DFT results

We ran rev-vdW-DF2 on Al(CH3CH(CH2)CH3)(CH2CHCH2)/CoAl(110) (Al/Co-terminated) (remark: this method missed its lab check) and found that its formation energy relative to Al(s), CH4(g) and H2(g) is 3.05 eV.
When an O atom (of a hydroxyl; neighbours Zn at 2.08 Å (which has 5 O), In at 2.24 Å (5 O), Zn at 2.26 Å (5 O); H at 0.980 Å; 0.98 Å from the defect) at interstitial H (charge -1; as a hydroxyl; nearest metals Zn at 2.5 Å, Zn at 2.6 Å, In at 2.6 Å, In at 2.6 Å and In at 2.8 Å) in amorphous In-Zn oxide (In:Zn = 2:1) is calculated with HSE06 on r²SCAN geometries (remark: such values missed their lab check; a learned potential made the glass; it may ionize in a larger cell; metals trap two of the electrons, and in HSE06 such forms are almost never as stable as charge +1; includes a lasting rearrangement of the glass), the C_Q (e²qQ/h) of ¹⁷O is -4.88 MHz and the asymmetry ηQ of the quadrupole coupling tensor is 0.55.
When a W–F defect pair (W_Hf–F_O) in monoclinic HfZrO4 in Pc, #7 (ordered alloy, ground-state structure in each charge state) is calculated with HSE06 (remark: the supercell may bias an open shell's anisotropy; not checked against measurements), the defect level E(0/-1) − Ev, hydrostatic strain with ΔV/V₀ = -1.5% is 4.793 eV, the defect level E(0/-1) − Ev, hydrostatic strain with ΔV/V₀ = +1.5% is 4.736 eV, the ε(0/-1) − E_VBM at -2% biaxial (001) strain is 4.737 eV, the ε(0/-1) − E_VBM at +2% biaxial (001) strain is 4.733 eV, the CTL (0/-1) referenced to the valence band edge at -1% strain, uniaxial loading along [100] is 4.730 eV and the CTL (0/-1) referenced to the valence band edge at +1% strain, uniaxial loading along [100] is 4.794 eV.
When the reaction Al* + 3 F* + 3 HI(g) → Al vacancy + AlI3(g) + 3 HF(g) at a top Al atom (originally bonded to 5 F) on amorphous AlF3 (surface area of 1.39 nm² per cell) is calculated with HSE06-D3(BJ)//r²SCAN+rVV10 (remark: r2SCAN+rVV10 missed its lab check on which materials etch; one site of one small amorphous model), the overall reaction energy, normalized per atom removed is 4.49 eV.
When the reaction Si-O + H2O → Si-OH + H-O of one molecule with one Si-O bond in amorphous Al2SiO5 (at one 1.6 Å bond picked as typical, with the attacked Si bonded to 4 O, and the leaving O to 2 Si at an angle of 137° to the bond) is calculated with r²SCAN on r²SCAN+rVV10 geometries (remark: barely checked against measurements; a learned potential made the glass; other bonds change too; probably about 0.2 eV too low, to judge by coupled cluster on molecules; the search is unsure in glasses with a metal; includes the molecule's move from another atom, where it may react more easily; the attacked bond doesn't fully break; a higher saddle may lie on the way), the barrier height from the molecule's lowest-energy configuration adjacent to the bond is 2.24 eV.
We ran transition-state theory on rev-vdW-DF2//r²SCAN+rVV10 (no better than guessing on published processes) on the initial uptake of MoO2Cl2 after the inhibitor butanoic acid (100 Pa; a layer with a one-molecule gap in each cell wherever it stays) on bare Mo(110) versus amorphous Si3N4 with 4.3 NH2 and 4.3 NH per nm² (precursor at 10 Pa) (remark: this method missed its lab check on sticking probabilities; first steps on ideal surfaces, not a film's selectivity; one patch of a glass that a learned potential made; the slab has a lower form; this approach missed its lab check on selectivity) and found that its log10[uptake rate on Mo(110) / uptake rate on Si3N4] at 250 °C is 11.3.
We ran rev-vdW-DF2//r²SCAN+rVV10 on SiH3(NiPr2) adsorbate on a hydroxylated α-Al2O3(0001) surface with a bridging OH coverage of 15.3 per nm² (molecularly adsorbed at 0.73 per nm²) (remark: not checked against measurements) and found that its adsorption energy (negative if bound) is -0.58 eV.
We ran r²SCAN+rVV10 on V adatom on a free-standing 1H-MoS2 monolayer with a nearest-neighbour S divacancy in the top layer (relaxed adsorption configuration, approached from below) (remark: this method missed its lab check) and found that its height above the mid-plane of the sheet is -3.01 Å.
We ran TASK on r²SCAN geometries on β-Ga2O3 (C2/m) with Ti on 8.33% of the Ga sites (3.2×10²¹ cm⁻³) (periodic array of neutral dopants, site beside 6 O, at the undoped r2SCAN lattice, no spin-orbit coupling) (remark: not checked against measurements) and found that its mean energy of the second-lowest minority-spin Ti d level in the conduction band (above the valence band edge) is 7.50 eV, its bottom of the second-lowest minority-spin Ti d level in the conduction band (above the valence band edge) is 6.64 eV, its top of the second-lowest minority-spin Ti d level in the conduction band (above the valence band edge) is 8.95 eV, its filling of the second-lowest minority-spin Ti d level in the conduction band is 0.0 % and its share on Ti of the second-lowest minority-spin Ti d level in the conduction band is 56 %.
We ran CCSD(T)//ωB97X-D3(BJ) on the gas-phase electron-impact dissociative ionization e + ZnFI → ZnI⁺ + F + 2e (remark: not checked against measurements) and found that its thermochemical threshold at 0 K is 13.45 eV.
We ran r²SCAN+rVV10//rev-vdW-DF2 on the reaction 1/2 [NiCl2]2(g) + 3 SiH3N(CH3)2(g) → NiSi2(s) + 3 CH3NCH2(g) + SiCl2(g) + 6 H2(g) (remark: this method missed its lab check, putting depositions too far uphill) and found that its ΔE_elec of reaction is 3.04 eV, its ΔG at 200 °C with each gas at 1 bar is -1.39 eV, its ΔG at 300 °C with each gas at 1 bar is -2.16 eV and its ΔG at 400 °C with each gas at 1 bar is -2.94 eV.
We ran PBEsol ΔSCF on r²SCAN+rVV10 geometries on a C atom (in CH3; bonded to 3 H, and to Zn of the surface) of reacted GaMe3 (split into C2H6Ga (on O) and CH3 (on Zn)) on hydroxylated wurtzite ZnO(0001), with 5.6 bridging OH per nm² (coverage 0.92 per nm²) (remark: its lab check passed, but had no case like this; the slab has an unscreened polarization field; the slab's own field lowers the top's lines by roughly 0.2 eV against the substrate's; other products may be lower) and found that its carbon 1s ionisation energy referred to the adsorbate-free surface's vacuum level after calibration against a single measured line is 286.67 eV.
When an ordered monolayer of the phosphonic acid C18H39O3P (R-PO(OH)2 → RPO3H* + H*, R = octadecyl, H* on a surface anion) on bare rutile SnO2(110) is calculated with r²SCAN+rVV10 on rev-vdW-DF2 geometries (remark: not checked against measurements; sensitive to the slab's thickness; a small difference, which magnifies errors; at one density or more, not every molecule is bonded to the surface; at one density or more, protons moved, so the layer isn't quite the equation's product; at one density or more, a proton has passed between the heads, so the equation gives their average form), the ΔE per added molecule (3.11 → 4.66 molecules/nm², ΔE < 0 favorable) is -2.8 eV.
We ran HSE06 (relaxed in HSE06) on vacant O site in amorphous Ga2O3 (EF at CBM, ½O2 as reference state, 180-atom structure no. 8) (remark: a learned potential made the glass; not checked against measurements) and found that its formation plus migration energy for long-range diffusion, from the lowest-energy site, charge state +2 is 5.64 eV.
We ran r²SCAN+rVV10 on H-terminated Si(111) (one H per top Si atom) with 2.6 H per nm² replaced by F (surface area of 1.15 nm² per cell) (remark: from a provisional projection) and found that its mean ICOHP of the intact Si–Si back bonds before modification, for surface Si bonded to 1 F of the added atoms is -5.55 eV and its final-state average ICOHP of the unbroken back bonds to Si of surface Si atoms having 1 added F neighbors is -5.69 eV.
We ran r²SCAN ΔSCF on r²SCAN+rVV10 geometries on a C atom (bonded to 2 C; one of 2 alike) of gaseous 2-butyne (isolated, in vacuum) and found that its vacuum-referenced C 1s core-level binding energy calibrated against one experimental peak is 290.09 eV, its C 1s binding energy shift relative to C bonded to 4 H in gas-phase CH4 is -0.75 eV, its C 1s BE shift, initial-state part (reference: C bonded to 4 H in gas-phase CH4) is 0.18 eV and its final-state relaxation contribution to the C 1s chemical shift from carbon bonded to 4 hydrogen atoms in the free CH4 molecule is -0.93 eV.
When a Be-on-In substitution (Be_In) in bixbyite In2O3 (In site symmetry C2, defect charge -1, Be off-site, excl. free-carrier scattering, N_def = 1e20 cm^-3) is calculated with HSE06 (partly with r²SCAN force constants) + T-matrix and Boltzmann transport (remark: the same calculation in r2SCAN missed its lab check on dopants that give free carriers; the defect's scattering is probably a little low), the thermal conductivity (lattice part, 200 K) is 17.1 W m⁻¹ K⁻¹, the thermal conductivity (lattice part, 400 K) is 8.25 W m⁻¹ K⁻¹ and the thermal conductivity (lattice part, 600 K) is 5.75 W m⁻¹ K⁻¹.
We ran LAK on r²SCAN geometries on an H atom (neighbours Zn at 1.65 Å (which has 3 O), Zn at 2.11 Å (4 O); nearest O at 2.37 and 2.55 Å) with the most spin in its sphere at interstitial H (charge 0; as H on metal; nearest metals Zn at 1.6 Å, Zn at 2.1 Å, Zn at 2.8 Å, Zn at 3.2 Å and In at 3.3 Å) in amorphous In-Ga-Zn-O (In:Ga:Zn = 1:1:2) (remark: a learned potential made the glass; the structure isn't a minimum in HSE06; this form is never the stable one in HSE06) and found that its atomic s spin population ρs in the PAW sphere is 0.184 electrons.
We ran transition-state theory on optB88-vdW//r²SCAN+rVV10 on the reaction Ru(tmm)(CO)3 → Ru(tmm)(CO)2* + CO* (Ru(tmm)(CO)3 = tricarbonyl(trimethylenemethane)ruthenium) at a full inhibitor layer of hexanethiol (bound by HexSH → C6H13S* + ½ H2; 5.7 per nm²) on bare Ru(0001) (1.57 nm² cell, gas at 10 Pa) (remark: not checked against measurements; a higher saddle may lie on the way; a spectator ligand has slipped on or left its metal; the inhibitors move aside, over an unknown barrier; with estimated vibrations) and found that its activation energy for reaction out of the adsorbed state from the Arrhenius equation at 250 °C is 2.86 eV, its log10 of the forward rate constant from the adsorbed state (s⁻¹) at 250 °C is -15.1, its log10 of the backward rate constant (s⁻¹) at 250 °C is 3.9 and its base-10 logarithm of the per-site forward rate in s⁻¹ at 250 °C, assuming no reverse reaction is -25.6.
We ran ωB97M-V//r²SCAN+rVV10 on AlCl3 on a fluorinated bixbyite Y2O3(111) slab with 9.3 surface F per nm² (molecularly adsorbed at 0.52 per nm²) (remark: not checked against measurements; one of several forms of this termination) and found that its energy of adsorption from half an isolated Al2Cl6 molecule is -2.66 eV.
We ran ωB97M-V//ωB97X-D3(BJ) on gaseous CoH(CO)⁻ (anion of: carbonylhydridocobalt) (remark: spin-contaminated) and found that its ground state multiplicity M is 2.
We ran ωB97M-V//ωB97X-D3(BJ) on the reaction GaCl(NH2)2(g) + e⁻ → GaCl(NH2)⁻(g) + NH2(g) (remark: not checked against measurements) and found that its thermochemical threshold at 0 K is 1.43 eV.
When HCl-induced splitting of YCl2(H2O)-OY(OH)2(H2O) (Y2O3 model cluster) at its Y–O bond under aqueous conditions (explicit solvation by 3 extra waters, 1 molar etchant in preassociated form, bond from metal to entering group formed first) is calculated with PBE0-D3(BJ)/SMD//B3LYP-D4 (remark: this method missed its lab check; the change with temperature is unreliable; the metal has fewer neighbors than in many solids, so may react far more easily than its film; the metal may hold too few waters; ωB97M-V's barriers on metals are below measured ones; forms with a further bridge, which can be much lower, were left out), the per-bond log10 TST rate (rate in s⁻¹) for 1 M preassociated etchant at T = 80 °C is 4.7.
When one Mo atom on free-standing monolayer 1H-MoS2 with a 21.8° tilt boundary of pentagons and heptagons, with Mo-Mo bonds (adsorbed state, 120-atom supercell of the sheet) is calculated with HSE06+rVV10 on r²SCAN+rVV10 geometries (remark: the cell has a second, opposite boundary), the top filled electronic level, measured from the vacuum level on the side where the atom sits is -5.72 eV and the absolute LUMO level on the vacuum scale, atom side is -5.00 eV.
When atomic F on the Pd(100) surface (1.6 F atoms/nm², most stable site) is calculated with rev-vdW-DF2, the vertical position of F above the clean surface's outermost atoms is 1.59 Å, the shortest F–Pd distance is 2.12 Å and the Bader effective charge of F is -0.59 e.
We ran optB88-vdW//rev-vdW-DF2 on the reaction Ti(N(CH3)2)2Cp(NH)* → Ti(N(CH3)2)Cp(NH)* + N(CH3)2* on N/Ti-terminated TiN(100) (remark: the same calculation in rev-vdW-DF2 missed its lab check) and found that its activation energy from the adsorbed reactant is 0.53 eV.
We ran HSE06 ΔSCF on r²SCAN+rVV10 geometries on a Hf atom (in Cl3H2HfO3Sn; bonded to 2 O and 3 Cl) of the adsorbed product of the step Sn-O-H* + HfCl4 → Sn-O-HfCl3* + HCl (earlier: SnCl4 binds at O-H and loses Cl as HCl, then H2O replaces the grafted group's Cl with OH, releasing HCl (three times)) on α-cristobalite SiO2(101) with 4.9 Q³ silanols/nm² (adsorbate coverage of 0.61 per nm²) (remark: not checked against measurements; the product may have lower forms; less sure for a transition metal in a compound) and found that its Hf 4f7/2 binding energy shift relative to Hf bonded to 4 Cl in gas-phase HfCl4 is -1.16 eV.
When the reaction SiCl2(g) + Cl* → SiCl3* (insertion in a surface bond) at a surface Si atom on strained Si0.5Ge0.5(001)-(2×1):Cl, lattice-matched in plane to Si (strain −2.0%) (A = 2.36 nm² per surface cell) is calculated with transition-state theory on ωB97M-V//r²SCAN+rVV10 with a CCSD(T) cluster correction (remark: not checked against measurements; one random arrangement of the alloy), the log rate (base 10, s⁻¹ per free site) with the gas at 1 Torr as the initial state, at 400 °C is -1.3, the log rate (base 10, s⁻¹ per free site) with the gas at 1 Torr as the initial state, at 600 °C is -0.7, the log rate (base 10, s⁻¹ per free site) with the gas at 1 Torr as the initial state, at 800 °C is -0.3, the log rate (base 10, s⁻¹ per free site) with the gas at 1 Torr as the initial state, at 1000 °C is 0.1, the log10 of the rate constant in s⁻¹ from the adsorbed state at 400 °C is 7.4 and the log10 of the rate constant in s⁻¹ from the adsorbed state at 600 °C is 8.4.
We ran LDA on B1 MgO ((111) epitaxial film at a biaxial misfit strain of +2%, R-3m phase) (remark: not checked against measurements) and found that its strain energy referenced to the fully relaxed, stress-free cell is 18.2 meV per formula unit and its average in-plane normal stress (positive in tension) is 7.8 GPa.
When one Ar atom in a-SiOₓ (x = 1.75, Si40O70 model) (most favorable site in one cell, center to nearest glass atom 3.38 Å before insertion, shortest contact after insertion 3.41 Å for Ar–O) is calculated with PBE0-D3(BJ) on r²SCAN+rVV10 geometries (remark: not checked against measurements; the glass is a bond-switching model), the E_sol (vs. free gas, < 0 if bound) is -0.26 eV.
When a metal-ferroelectric-metal stack of (111)-oriented Pca2_1 HfO2 and Al(111) electrodes at zero bias (sharp-interface monodomain model, 6 cation planes, fcc Al strained to the film's in-plane cell, cubic fluorite reference for P) is calculated with PBEsol with a finer k-mesh on r²SCAN+rVV10 geometries (remark: the same calculation in HSE06 missed its lab check), the electron barrier Φe at the interface with negative bound polarization charge is 1.06 eV, the Schottky barrier for electrons ΦBn (P toward the contact) is 1.22 eV, the depth of the valence-band maximum below the electrode Fermi level (P away from the interface) is 3.31 eV and the φBp at the interface where P points from the film into the electrode is 3.16 eV.
When germanium-doped tetragonal-phase ZrO2 (P42/nmc), doping level 3.12% of cation sites (cell and ions relaxed to zero stress, single Zr31GeO64 SQS cell) is calculated with HSE06 on r²SCAN+rVV10 geometries (remark: not checked against measurements), the HOMO energy relative to the polar Pca2_1 phase, anion-aligned is -0.13 eV and the conduction-band offset relative to the polar Pca21 phase (anion-aligned) is 0.13 eV.